First-principles data

LDA+U predicts that neutral Fe_S in FeO₈RbS₂ in #147 (36-atom simulation cell) (remark: not the ground state) has a M_tot per cell of 17 μB and a maximum atom-resolved spin moment of 4.175 μB.
r2SCAN+D3(BJ) predicts that Cl_S in BFS in #38 (1 out of 8) (remark: doubtful: the moment doesn't fit the electron count, so bands are partly filled on this k-mesh) has a M_tot per cell of 0.590 μB and a maximum atom-resolved spin moment of 0.050 μB.
GGA-PBEsol predicts that neutral V_Cl (next to 1 Cd and 2 Mg) in a sheet of magnesium cadmium chloride MgCd₂Cl₆ (27-atom simulation cell) has a M_tot per cell of 1 μB and a maximum atom-resolved spin moment of 0.282 μB.
r²SCAN predicts that the niobium zinc selenide NbZn₇Se₈ in #115 (distant pair) (remark: doubtful) has a M_tot per cell of 5.926 μB, a maximum atom-resolved spin moment of 1.842 μB and a pair association energy (negative favors association) of -0.236 eV.
r²SCAN gives Fe substituting for Ru in Ru2Co in P-3m1 (1 in 18) (remark: doubtful) a M_tot per cell of 23.59 μB.
TM predicts that P_S (site 2 of 2) in SSe in #19 (1 out of 16) has a M_tot per cell of 0.999 μB and a maximum atom-resolved spin moment of 0.257 μB.
r2SCAN+rVV10 predicts that Fe_Pt in hafnium platinum silicide HfPtSi in #62 (1 out of 8) has a M_tot per cell of 1.963 μB and a maximum atom-resolved spin moment of 2.150 μB.
r²SCAN predicts that Zn_Al (site 2 of 2) in indium aluminum oxide InAlO₃ in #146 (1 out of 8) has a M_tot per cell of 0.999 μB and a maximum atom-resolved spin moment of 0.127 μB.
LDA predicts that a neutral P-on-S antisite in Cs2Al2P2S in C2/m (35-atom cell) has a M_tot per cell of 1 μB and a maximum atom-resolved spin moment of 0.252 μB.
r²SCAN gives Zr_Sr (site 3 of 3) in strontium calcium ruthenium oxide Sr₃CaRu₂O₉ in #14 (1 out of 12) (remark: not the ground state) a M_tot per cell of 22 μB and a maximum atom-resolved spin moment of 1.625 μB.
GAM gives Hg_Al in bismuth aluminum oxide BiAlO₃ in #99 (1 out of 8) (remark: doubtful: the moment doesn't fit the electron count, so bands are partly filled on this k-mesh) a M_tot per cell of 0.601 μB and a maximum atom-resolved spin moment of 0.055 μB.
LDA predicts that a neutral Rb vacancy in RbKPtTe2 in Imm2 (40-atom cell) (remark: doubtful) has a M_tot per cell of 0.002 μB and a maximum atom-resolved spin moment of 0.001 μB.
r2SCAN+rVV10 gives Pd substituting for As (6-fold site) in As2Se3 in C2/m (1 in 12) a M_tot per cell of 1 μB and a maximum atom-resolved spin moment of 0.360 μB.
GGA-PBEsol predicts that As substituting for Se (next to 1 Ga and 3 V) in V3CoGaSe8 in R3m (1 in 16) has a M_tot per cell of 5.806 μB and a maximum atom-resolved spin moment of 0.876 μB.
AM05 gives Mn_Ta (3-fold site) in hexagonal perovskite Ba₅O₁₅Ta₄ (1 out of 4) a M_tot per cell of 2 μB and a maximum atom-resolved spin moment of 1.480 μB.
GGA-PBEsol gives Mg_Mn in manganese aluminum silicide Mn₃Al₉Si in #194 (1 out of 6) (remark: doubtful: the moment doesn't fit the electron count, so bands are partly filled on this k-mesh) a M_tot per cell of 2.706 μB and a maximum atom-resolved spin moment of 0.805 μB.